Computed values

According to LAK on r2SCAN geometries, a Ga atom (bonded to 4 O; 3.91 Å from the defect) at interstitial H (charge -1; as H on metal; nearest metals In at 1.8 Å, Zn at 2.7 Å, Zn at 2.7 Å, Ga at 2.9 Å and Ga at 3.3 Å) in reduced-density amorphous InGaZnO$_4$ (ρ = 5.24 g cm⁻³) (remark: such values missed their lab check; a learned potential made the glass; usually not the lowest form at this charge) has a quadrupole coupling C_Q of ⁷¹Ga of 12.1 MHz.